Calculated properties

We ran SevenNet-l3i5 (machine-learned potential) on BaTiO3 (space group Amm2) (+2.4% biaxial strain in the (100) plane, other dimensions held) and found that its strain energy Es is 7.618 meV per atom and its average in-plane stress (tensile positive) is 3.476 GPa.
When ScInGa2O6 (space group #8) (biaxial ε∥ = +3%, (001) plane) is calculated with MACE-MPA-0 (machine-learned potential), the strain energy Es is 15.06 meV per atom and the average in-plane stress (tensile positive) is 6.446 GPa.
When InGaTe2 (space group #23) (biaxial ε∥ = +1.6%, (001) plane) is calculated with MACE-MPA-0 (machine-learned potential), the strain energy Es is 2.301 meV per atom and the average in-plane stress (tensile positive) is 0.732 GPa.
When CdZn4S4Se (space group #160) (biaxial ε∥ = +1.5%, (0001) plane) is calculated with PET-MAD-S 1.6 (machine-learned potential), the strain energy Es is 3.819 meV per atom and the average in-plane stress (tensile positive) is 1.869 GPa.
We ran rigid-ion Morse (force field) on MgZnO2 (space group #115) (biaxial ε∥ = -1.2%, (001) plane) and found that its strain energy Es is 0.806 meV per atom and its average in-plane stress (tensile positive) is -0.930 GPa.
When Ta2NbN3 (space group #174) (biaxial ε∥ = -3.6%, (0001) plane) is calculated with PET-OMat-S (machine-learned potential), the strain energy Es is 62.56 meV per atom and the average in-plane stress (tensile positive) is -24.66 GPa.
We ran GFN1-xTB (tight binding) on TiN (biaxial ε∥ = +2.4%, (111) plane) and found that its strain energy Es is 13.20 meV per atom and its average in-plane stress (tensile positive) is 8.625 GPa.
When MgCd2ZnO4 (space group #6) (biaxial ε∥ = +0.8%, (100) plane) is calculated with MACE-MPA-0 (machine-learned potential), the strain energy Es is 0.710 meV per atom and the average in-plane stress (tensile positive) is 0.971 GPa.
We ran MACE-MPA-0 (machine-learned potential) on Co (space group Fm-3m) (+1.5% uniaxial strain along [111], other dimensions held) and found that its strain energy Es is 2.899 meV per atom and its applied uniaxial stress (σ > 0 for tension) is 5.534 GPa.
When Ni3PSn2Cl (space group #160) (+2% uniaxial deformation along [11-20], cell otherwise fixed) is calculated with PET-OMat-S (machine-learned potential), the strain energy Es is 2.025 meV per atom and the applied uniaxial stress (σ > 0 for tension) is 1.839 GPa.
We ran r2SCAN+D3(BJ) on SiCl3 (space group #12) (under +2.25% shear between [010] and [100]) and found that its strain energy Es is 0.296 meV per atom and its shear stress is 0.142 GPa.
When a sheet of MoSeTe (+1.5% equibiaxial in-plane strain) is calculated with Stillinger-Weber (force field), the strain energy Es is 5.439 meV per atom and the avg. in-plane σ2D (tension > 0) is 1.645 N/m.